DFT results

With r2SCAN meta-GGA, we obtain for an O atom (neighbours Ga at 1.84 Å (which has 4 O), Zn at 2.02 Å (4 O), In at 2.03 Å (4 O); 3.01 Å from the defect) at an O vacancy (charge 0; the missing O was bonded to 1 In and 2 Zn; nearest metals Zn at 1.7 Å, Zn at 1.7 Å, In at 2.5 Å, Ga at 3.6 Å and Zn at 3.6 Å) in amorphous InGaZnO4 (cooled at 270 K/ps) (remark: such values missed their lab check; a learned potential made the glass) a ¹⁷O quadrupolar coupling constant C_Q of 5.89 MHz and a η$_{Q}$ of 0.14.